Formula & Space group & Case & Theory & Remark & Result \\
\hline
RuAl & Pm-3m & in compression along [110], other stresses relaxed & r2SCAN & run without spin, though a magnetic state lies lower at the highest stress; past the first instability in r2SCAN & smallest eigenvalue ρv² of the acoustic tensor under 12% compressive strain 33.2 GPa \\
antipolar Pbca-Hf0.5Zr0.5O2 with 6.25% of the host cations replaced by gallium and 1.56% of the oxygen sites left vacant to compensate & - & clamped to the polar phase's (111) plane at +1% biaxial strain, in its own lowest orientation, one quasi-random Hf15Zr15Ga2O63 cell & r2SCAN+rVV10 & - & V per cation 33.47 Å^3; average in-plane stress (positive = tensile, negative = compressive) 3.7 GPa \\
gas-phase dissociation IrCp(CO)(NH3) → IrCp(NH3) + CO & - & - & r2SCAN-D4//ωB97X-D3(BJ) & not checked against measurements & BDE(0 K) 3.14 eV \\
amorphous In-Ga-Zn-O (In:Ga:Zn = 4:2:3) & - & O atom (neighbours Ga at 1.96 Å (which has 5 O), Ga at 2.10 Å (5 O), In at 2.22 Å (6 O)), defect-free, quenched sample 1 & HSE06 ΔSCF on r2SCAN geometries & not checked against measurements; a learned potential made the glass & ΔBE(O 1s) relative to the O mean in the defect-free film -0.38 eV \\
the gas-phase dissociative electron attachment e⁻ + Ga(iPr)3 → Ga(iPr)2 + iPr⁻ & - & - & B2GP-PLYP-D3(BJ)//ωB97X-D3(BJ) & not checked against measurements & minimum energy thermochemically required for the reaction at 0 K 3.10 eV \\
rutile GeO2 & P42/mnm & N on O's site, charge 0, spin 1/2, about C2v symmetry, nucleus: Ge with 5 O at 1.88 to 1.89 Å and 1 N at 1.93 Å, 1.93 Å from the atom with the most spin & r2SCAN on HSE06 geometries & the isotropic part lacks core polarization & ⁷³Ge isotropic HF parameter a 14.5 MHz; ⁷³Ge axial hyperfine parameter b (defined by A∥ = a + 2b) 0.51 MHz \\
Q³ α-cristobalite SiO2(101) surface (4.9 SiOH nm⁻²) & - & band of the O-H stretch of hydrogen-bonded OH bonded to Hf and Si (one mode per cell) at the reacting site before the step O-HfCl3* + H2O → O-HfCl2(OH)* + HCl (earlier: HfCl4 binds at O-H and loses Cl as HCl), 1.6 nm² cell & PBEsol & not checked against measurements; rough, from few k-points & per-cell infrared absorption intensity summed over x and y in the surface plane 840 km/mol \\
CH3CH2OH* → CH3CH2O* + H* on Mo(110) precovered with 5.3 Br/nm² & - & 1.12 nm² cell & harmonic transition-state theory on RPBE//rev-vdW-DF2 & the layer rearranges into a higher form than its reference, and a lower one may exist; any barrier to entering the layer is left out & log10 of the reactive sticking probability at 300 °C, assuming no blocking by the layer -9.9 \\
N1 Ta1 & P-6m2 & WC-type structure, under a constant hydrostatic pressure of 8 GPa, in tension along [0001], other stresses relaxed, stress and strain counted from the hydrostatic state & r2SCAN & past the first instability in r2SCAN & enthalpy change ΔH at a tensile strain of 17.5% 654.6 meV atom⁻¹; enthalpy change ΔH at a tensile strain of 20% 824.4 meV atom⁻¹; enthalpy change ΔH at a tensile strain of 22.5% 1005.8 meV atom⁻¹; enthalpy change ΔH at a tensile strain of 25% 1196.8 meV atom⁻¹; enthalpy change ΔH at a tensile strain of 27.5% 1395.3 meV atom⁻¹; enthalpy change ΔH at a tensile strain of 30% 1599.0 meV atom⁻¹ \\
bare ruthenium(0001) & - & reaction Hf(NMe2)4 → Hf(NMe2)3* + NMe2* (Hf(NMe2)4 = tetrakis(dimethylamido)hafnium) at a full inhibitor layer of diethyl sulfide (bound by Et2S → C2H5S* + C2H5*; 2.5 per nm²), 1.57 nm² cell & r2SCAN+rVV10 & an unconfirmed saddle; the inhibitors move aside, over an unknown barrier & transition-state Hf–N distance (reacting atoms) 3.08 Å; transition-state N–Ru distance (reacting atoms) 2.09 Å \\
ruthenium substituted for aluminum at the (101)[010] symmetrical tilt grain boundary in theta-CuAl2 & - & one solute atom per 0.92 nm² & RPBE & not checked against measurements; a lower structure of the clean boundary exists & segregation energy at the most stable site, relative to a substitutional site in bulk CuAl2 (negative = favorable segregation) -0.68 eV \\
Al1 Os1 & Pm-3m & - & RPBE + Boltzmann transport with electron-phonon scattering & the same calculation in r2SCAN missed its lab check on Hall coefficients for a constant mean free path & weak-field ordinary Hall coefficient at 295 K 1.25 ×10⁻¹⁰ m³/C; phonon-limited Hall mobility μ_H at 295 K 18 cm2/V·s \\
a-InGaZnO4 (low density, 5.24 g/cc) & - & O atom (bonded to 1 In and 2 Ga at 1.84 to 2.10 Å), defect-free, quenched sample 7 & HSE06 on r2SCAN geometries & such values missed their lab check; a learned potential made the glass & ¹⁷O quadrupolar coupling constant C_Q 5.01 MHz \\
TiN(100) (clean surface) & - & C atom (bonded to 3 H and Al, and to Ti of the surface; one of 2 alike) of intact adsorbed AlMe3, coverage 0.86 per nm² & r2SCAN ΔSCF on r2SCAN+rVV10 geometries & its lab check passed, but had no case like this; the hole is probably overscreened in this small cell & E_B(C 1s) (E_F = 0, calibrated to one experimental line) 284.45 eV \\
Si(111) with one H bonded to every outermost Si atom & - & etch step (*Si)3SiH + H2O(g) + H2O(g) → (*Si)3Si(OH) + H2(g) + H2O(g) (H2O replacing H, with a second H2O as the proton's relay), 1.15 nm² cell & r2SCAN+rVV10 & - & lower bound on the imaginary-mode wavenumber of the transition state 875 cm^-1 \\
10-cation-layer free-standing (110) slab of NaCl-type MgO (Fm-3m) & - & 2×2 cell, with 2 HF taken up on each face per 50 Å² cell & PBEsol on r2SCAN+rVV10 geometries & not checked against measurements & E_surf (mean of both faces, relative to the crystal and free HF at 0 K) 0.4 J m⁻²; energy relative to the bulk rock salt (Fm-3m) phase and free HF at 0 K 65.3 meV per cation; adsorption energy per HF relative to the bare film (negative if favorable) -3.006 eV \\
SiBr3I* → SiBr2I* + Br* on the Si-terminated tetragonal WSi2(112) surface & - & - & harmonic transition-state theory on r2SCAN+rVV10//rev-vdW-DF2 & the same calculation in rev-vdW-DF2 missed its lab check on barriers; an adsorbate has partly split; the barrier may be far too high, as the path may not begin at the reactant's lowest pose; the saddle is mainly another motion than the bond's breaking & decadic logarithm of the forward rate coefficient in s⁻¹ at 200 °C 4.8; decadic logarithm of the forward rate coefficient in s⁻¹ at 300 °C 6.1; decadic logarithm of the forward rate coefficient in s⁻¹ at 400 °C 7.1 \\
Cu(100) with 1/4 ML of substitutional Au in the topmost layer & - & - & PBEsol & the added element's arrangement is assumed & work function Φ 4.8 eV \\
F⁻-promoted Si–O bond hydrolysis of the SiO2 cluster model SiF3-OSiH3 in water & - & 3 further explicit waters, etchant at 1 mol/L, associative path & PBE0-D3(BJ)/SMD//B3LYP-D4 & this method missed its lab check & ΔG‡(25 °C, largest rise from reactants or any earlier minimum) 55.6 kJ/mol; decadic logarithm of the Eyring–Polanyi rate per bond in s⁻¹ at 25 °C with etchant at 1 mol dm⁻³ 3.1 \\
a-HfO2 (6.7 OH/nm²) & - & reaction O-H* + AlMe2(OiPr) → O-AlMe(OiPr)* + CH4 (AlMe2(OiPr) = isopropoxodimethylaluminium), 1.19 nm² cell, gas at 10 Pa & transition-state theory on HSE06-D3(BJ)//r2SCAN+rVV10 & r2SCAN+rVV10 missed its lab check on sticking probabilities; includes a rearrangement of the surface; one patch of a glass that a learned potential made; with estimated vibrations & base-10 logarithm of the per-site net rate in s⁻¹ at 150 °C, assuming no competing reactions 1.3; base-10 logarithm of the per-site net rate in s⁻¹ at 250 °C, assuming no competing reactions 3.4; base-10 logarithm of the per-site net rate in s⁻¹ at 350 °C, assuming no competing reactions 4.2; base-10 logarithm of the per-site net rate in s⁻¹ at 450 °C, assuming no competing reactions 4.3 \\
α-Al2O3 & R-3c & Se on O's site, net spin 0 μB at charge +4 and 1 μB at charge +3 & HSE06 & it has rearranged away from the named sites; one charge is never the lowest (negative U); an unsure charge correction & configuration-coordinate difference ΔQ between the q = +4 and q = +3 equilibrium geometries 3.16 amu^½ Å; largest shift in atomic position between the relaxed +4 and +3 charge states 0.30 Å \\
transformation of HF plus SiF2(NHSiH3)2 into SiF3(NHSiH3) plus SiH3(NH2) under aqueous conditions & - & undissociated molecules at 1 mol/L in pure water, no explicit solvent & PBE0-D3(BJ)/SMD//B3LYP-D4 & checked against only a few measurements; the continuum hydrates HF too weakly & free energy of reaction ΔG_r (T = 25 °C) -50.3 kJ/mol \\
gas-phase reaction CH3CH2CH2N(CH3)CH3 → HN(CH3)2 + CH3CHCH2 & - & - & RPBE//PBE0-D3(BJ) & not checked against measurements & reaction enthalpy at 298 K 34.9 kJ/mol \\
amorphous In-Ga-Zn-O (In:Ga:Zn = 1:1:2) & - & O atom (bonded to 2 In and 2 Zn; 3.16 Å from the defect) at interstitial H (charge -1; as H on metal; nearest metals Zn at 1.7 Å, Zn at 1.9 Å, In at 2.2 Å, Zn at 2.7 Å and Ga at 3.5 Å) & r2SCAN & such values missed their lab check; a learned potential made the glass; usually not the lowest form at this charge & ¹⁷O quadrupolar coupling constant C_Q 1.94 MHz; EFG asymmetry parameter η 0.34 \\
aqueous hydrolysis of Si(OH)F2-OH at the Si–O linkage & - & 3 further explicit waters, in pure water, an alternative to the lowest path found, associative path & ωB97M-V/C-PCM//B3LYP-D4 & this method missed its lab check; the vibrations don't confirm a saddle & ΔG‡(25 °C, largest rise from reactants or any earlier minimum) 76.2 kJ/mol \\
Ruddlesden–Popper (RP) compound Sr4Ti3O10 & - & (001) film clamped to the lattice of SrRuO3, space group Cmce & LDA & not checked against measurements; its symmetry isn't settled & calculated bandgap energy 1.9 eV \\
substitutional Sb on the S site in freestanding 1T-HfS2 monolayer & - & - & rev-vdW-DF2 & such values missed their lab check & acceptor level (0/1−) above E_v 0.88 eV; acceptor level (0/1−) below E_c 0.34 eV; defect level ε(0/-1) with respect to the vacuum level -5.64 eV \\
cubic BAs & F-43m & P on B's site, charge +2, no free-carrier scattering, 1e20 defects/cm³ & HSE06 (partly with r2SCAN force constants) + T-matrix and Boltzmann transport & the same calculation in r2SCAN missed its lab check on dopants that give free carriers; from a small supercell, whose images affect the defect strongly & mean inverse phonon lifetime at 1.5 THz from the defect mass difference alone 0.016 ns⁻¹; mean inverse phonon lifetime at 2 THz from the defect mass difference alone 0.054 ns⁻¹; mean inverse phonon lifetime at 3 THz from the defect mass difference alone 0.35 ns⁻¹; mean inverse phonon lifetime at 4 THz from the defect mass difference alone 1.9 ns⁻¹; mean inverse phonon lifetime at 6 THz from the defect mass difference alone 4.4 ns⁻¹; mean inverse phonon lifetime at 8 THz from the defect mass difference alone 1.2 ns⁻¹ \\
initially bare NiSi(010), in the setting Pnma, whose b is the shortest axis, after adsorbing 7.1 Br per nm² & - & removal of one surface atom as SiBr4(g), 1.13 nm² cell & rev-vdW-DF2//r2SCAN+rVV10 & not checked against measurements; a rebuilt layer, which a real surface needn't reach; an upper bound; the starting surface has a lower form & E_removal (easiest site found, any ligands from the surface) 2.75 eV \\
Al2Ca & Fd-3m & randomly placed Al vacancies, 5.9 per 100 lattice sites, or 9% of the Al sites & PBEsol & - & density of states at the Fermi level 0.53 states/(eV atom) \\
amorphous In2O3 & - & O atom (bonded to 3 In; 3.42 Å from the defect) at interstitial H (charge +1; as a hydroxyl; nearest metals In at 2.7 Å, In at 2.8 Å, In at 3.1 Å, In at 3.2 Å and In at 3.2 Å) & r2SCAN & such values missed their lab check; a learned potential made the glass; includes a lasting rearrangement of the glass & ¹⁷O quadrupolar coupling constant C_Q 6.07 MHz; EFG asymmetry parameter η 0.27 \\
Mo1 Si2 & - & (210) surface plane, C11b structure, unreconstructed, vicinal to (110) & r2SCAN+rVV10 on rescaled PBEsol geometries & not checked against measurements & E_surf 2.8 J m⁻² \\